DFT results

## Li5NiN2 (space group P2/m)
DFT-r2SCAN results
total magnetic moment per atom: 0.00 μB per atom